Computed values

crystal, space group, functional, DOS at EF with SOC [per eV per atom]
As2BaCaPt2, #164, r²SCAN, 0.64
BiIn2SnTe4, #10, r²SCAN+rVV10, 0.40
AmH4Mg, #36, r²SCAN, 0.15
As2MgNi2Pu, #164, r²SCAN, 0.80